DFT results

- LaAgMg4In (P4/mmm): HSE06 (remark: doubtful: the cell and its end members may not have kept one structure) energy of mixing from LaAgIn5 and LaAgMg5 in the P4/mmm structure -103.0 meV/atom